DFT results

Compound	Symmetry	System	Theory	Remark	Energy of formation [eV]
lanthanum polonide (LaPo)	Fm-3m, no. 225	neutral Po vacancy, 32-atom cell, Po-rich	PET-MAD-S 1.6 (machine-learned potential)	-	3.81
Pb3TiSn2O9	P3m1, no. 156	neutral Sn vacancy (site 1 of 2), 30-atom cell, from the pure elements	r²SCAN	-	10.30
Na3Ca3AlP4	P63mc, no. 186	neutral P interstitial, 44-atom cell, from the pure elements	HSE	doubtful: it includes the strain energy of another functional's geometry	1.34
Sn3Si4C3	P1	neutral Si vacancy (site 3 of 4), 30-atom cell, from the pure elements	AM05	doubtful: it includes the strain energy of another functional's geometry	0.04
Y6GaAs2Se3	C2/m, no. 12	neutral C in an interstitial position, 36-atom cell, from the pure elements	r2SCAN+SOC	doubtful: it includes the strain energy of another functional's geometry	1.09
MnRh2In	P4/mmm, no. 123	neutral Mn-on-In antisite defect, under -1% of biaxial strain in the (001) plane, 32-atom cell, from the pure elements	GGA-PBEsol	-	0.73
yttrium bromide (YBr3)	-	neutral Br-on-Y antisite defect in a sheet, 32-atom cell, Br-rich	MACE-MPA-0 (machine-learned potential)	-	0.32
CsLiZrF6	P312, no. 149	neutral He in an interstitial position, 27-atom cell, from the pure elements	SevenNet-0 (machine-learned potential)	-	0.17
CaPtN	P42/mmc, no. 131	neutral Ca vacancy, 24-atom cell, from the pure elements	r²SCAN	-	3.87
Ag3Al5	P2/m	neutral Al-on-Ag antisite (next to 5 Ag and 7 Al), 32-atom cell, Ag-rich	HSE	doubtful: it includes the strain energy of another functional's geometry	0.31
Sn5S6Se4	P3m1, no. 156	neutral Sn vacancy (site 1 of 5), 45-atom cell, from the pure elements	r²SCAN	doubtful: it includes the strain energy of another functional's geometry	5.50
K2SnZrSe4	P2/m, no. 10	neutral Se vacancy (next to 3 K, 1 Sn and 2 Zr), 32-atom cell, from the pure elements	r²SCAN	-	3.69
Nb4Ir3Rh	Pmmm, no. 47	neutral B in an interstitial position, 32-atom cell, from the pure elements	SOGGA	doubtful: it includes the strain energy of another functional's geometry	-0.35
InGaP2	R3m, no. 160	neutral In-on-Ga antisite defect (site 2 of 4), 48-atom cell, from the pure elements	HSE	doubtful: it includes the strain energy of another functional's geometry	0.25
NaNpCO5	Pmn21, no. 31	neutral O vacancy (site 4 of 4), 32-atom cell, from the pure elements	MS1	doubtful: it includes the strain energy of another functional's geometry	4.54
La2Au4GaSi3	P-4m2, no. 115	neutral La-on-Au antisite defect (site 1 of 3), 30-atom cell, from the pure elements	r2SCAN+rVV10+SOC	doubtful: it includes the strain energy of another functional's geometry	1.51
RbK3Au2P2	Pm, no. 6	neutral Au-on-Rb antisite defect, 32-atom cell, from the pure elements	HSE	doubtful: it includes the strain energy of another functional's geometry	0.44
Li2ClBr	P-4m2	neutral Cl vacancy, 32-atom cell, from the pure elements	MACE-MPA-0 (machine-learned potential)	-	3.40
Ti3Pd4Al	Pmma, no. 51	neutral Al vacancy, 32-atom cell, from the pure elements	SevenNet-l3i5 (machine-learned potential)	-	2.03
IrZnGa4	I4/mcm, no. 140	neutral Zn-on-Ga antisite defect, 24-atom cell, from the pure elements	vdW-DF	doubtful: it includes the strain energy of another functional's geometry	-0.08
BaCuAs	P63/mmc, no. 194	neutral Cu vacancy, 24-atom cell, from the pure elements	r2SCAN+SOC	-	0.40
Ca2RuRh3Si4	P-4m2, no. 115	neutral Ca vacancy, 30-atom cell, from the pure elements	HSE	doubtful: it includes the strain energy of another functional's geometry	3.78
LaAuGa2	R-3m, no. 166	neutral La vacancy, 32-atom cell, from the pure elements	r2SCAN+SOC	-	3.94
Sc3Cu2Ga9	Immm	neutral Cu interstitial, 42-atom cell, from the pure elements	r²SCAN	-	1.25
Ga6Al2P5Sb3	R3m	neutral Al vacancy (site 2 of 2), 48-atom cell, from the pure elements	r²SCAN	-	1.85
TiMo2Si2C5	R3m	neutral Si vacancy (site 1 of 2), 40-atom cell, from the pure elements	GGA-PBEsol	-	6.06
Sn4GeTe5	C2/m	neutral Sn vacancy (site 2 of 2), 30-atom cell, from the pure elements	SCAN	doubtful: it includes the strain energy of another functional's geometry	0.39
NbWTi2C4	R-3m, no. 166	neutral W vacancy, 32-atom cell, from the pure elements	MACE-MPA-0 (machine-learned potential)	-	4.12
Fe2NiGa	F-43m	neutral Ga-on-Fe antisite (next to 4 Fe and 4 Ni), 32-atom cell, from the pure elements	r²SCAN	doubtful: it includes the strain energy of another functional's geometry	0.19
BaAgAuS2	C2/m, no. 12	neutral Ba interstitial, 30-atom cell, from the pure elements	r²SCAN	-	0.38
Sc2Co3Ga	R-3m	neutral O interstitial, 24-atom cell, from the pure elements	r²SCAN	doubtful: the cells may be in different spin or electronic states, so their differences needn't come from the stated change	-4.51
LuB2C	Pbam	neutral Lu vacancy, 32-atom cell, from the pure elements	HSE	doubtful: it includes the strain energy of another functional's geometry	4.17